RPBE//r2SCAN+rVV10 gives the reaction O-H* + SiHMe(OEt)2 → O-SiHMe(OEt)* + EtOH (first ligand exchange) on amorphous SiO2 with 4.1 OH per nm² (1.45 nm² cell) (remark: not checked against measurements; one patch of a glass that a learned potential made) a ΔE_ads before reaction (negative if bound) of 0.00 eV, an overall reaction energy, from separated reactants to separated products of -0.09 eV, a reaction energy at the most stable site found, from separated reactants to separated products of -0.26 eV, a ΔE_rxn from the separated reactants to the adsorbed products, prior to desorption of 0.10 eV and a desorption energy of the gas-phase product of -0.19 eV.